When the reaction O-H* + Si3H8 → O-SiH2(SiH3)* + SiH4 on amorphous Si2N2O with 1.7 NH2, 3.4 OH and 3.4 NH per nm² (1.18 nm² cell, gas at 10 Pa) is calculated with transition-state theory on HSE06-D3(BJ)//r2SCAN+rVV10 (remark: r2SCAN+rVV10 missed its lab check on sticking probabilities; its edge-sharing tetrahedra may be unusually reactive; one patch of a glass that a learned potential made; the slab has a lower form; with estimated vibrations), the log10 of the net rate per site in s⁻¹, ignoring competing reactions (150 °C) is -11.7, the log10 of the net rate per site in s⁻¹, ignoring competing reactions (250 °C) is -9.8, the log10 of the net rate per site in s⁻¹, ignoring competing reactions (350 °C) is -8.4 and the log10 of the net rate per site in s⁻¹, ignoring competing reactions (450 °C) is -7.4.
When the band of the Si-H stretch of SiH bonded to Ge and two Si (one mode per cell) at the reacting site before the step H* + H* → H2(g) (at the two atoms of one dimer (Si-H and Ge-H)) on 2×1 Si(001) surface (clean except at the reaction site) (2.4 nm² cell) is calculated with r2SCAN+rVV10, the mean length of the stretching bonds is 1.490 Å and the Cartesian force constant between the bond's two atoms (along the bond) is 16.4 eV/Å².